First-principles data

- Cl adatom on Rh(111): rev-vdW-DF2 shortest bond from adsorbate Cl to surface Rh 2.42 Å